Computed values

Crystal, Space group, System, Theory, Remark, Result
InGaBP3, Cm, "(010) surface, 9.1 Å film", PET-OMAD-S+D3(BJ) (machine-learned potential), -, E_surf 1.05 J/m^2
In5NP3As(11-20) slab, "R3m, #160", film 8.1 angstroms in thickness, PET-OMat-S (machine-learned potential), -, E_surf 0.43 J/m^2
Co8Cr, "I4/mmm, #139", -, r2SCAN, -, ρ 8.859 g/cm3; mean NN distance 2.472 Å; unit-cell parameter a 7.479 Å; c-axis lattice parameter 3.509 Å; average distance from Co to its 12 nearest neighbors 2.488 Å
Sn3Ag2Se8, "C2/m, #12", "indium substituting for tin (site 2 of 2), site fraction 1/6", PET-OMAD-S (machine-learned potential), -, substitution energy E_sub 0.09 eV
L12 Ir3Ti(311) slab, "Pm-3m, #221", film 5.8 angstroms in thickness, r2SCAN+SOC, -, mean density of states in a window of roughly ±0.2 eV centred on EF 0.892 states/eV per atom
Nb2NaKO6, "Pm, #6", "lithium substituting for potassium, site fraction 1/4", rMS-RPBEl, doubtful: it includes the strain energy of another functional's geometry, substitution energy E_sub -0.13 eV
Co4Fe, "I4/m, #87", -, EAM (force field), -, atomic volume 11.2 Å³/atom
MoNb, "P4/nmm, #129", -, PET-OMAD-S (machine-learned potential), -, formation enthalpy -0.08 eV atom⁻¹